First-principles data

According to HSE06 ΔSCF on r2SCAN+rVV10 geometries, a surface O atom (bonded to 2 Hf, and to Ta of the adsorbate; 0.2 Å above the adsorbate-free surface's top heavy atom) beside the adsorbed product of the step Ta(NMe2)5 → Ta(NMe2)4* + NMe2* on bare (-111) surface of monoclinic HfO<sub>2</sub> (surface concentration Γ = 0.76 nm⁻²) (remark: its lab check passed, but had no case like this; the product may have lower forms) has an O 1s BE (vs. E<sub>vac</sub> of the adsorbate-free surface, one-point calibration to experiment) of 535.47 eV and an O 1s core-level shift with respect to the substrate line of -0.01 eV.
According to HSE06-D3(BJ)//r2SCAN+rVV10 with a ωB97M-V cluster correction, the reaction O-WF5* + Me2NNH2 → O-WF4(NHNMe2)* + HF (co-reactant's ligand exchange; following O-H* + WF6 → O-WF5* + HF; the grafted W is bonded to one O of the surface) on hydroxylated α-cristobalite SiO<sub>2</sub>(101) (single silanols, 4.9 OH/nm²) (1.63 nm² surface cell) (remark: not checked against measurements) has a pre-reaction adsorption energy (negative = energetically favorable) of -1.16 eV, a final-state energy with the by-product desorbed, referenced to the isolated reactants of -0.22 eV, an E(adsorbed products before desorption) − E(separated reactants) of -0.67 eV and a desorption energy of the gaseous byproduct of 0.45 eV.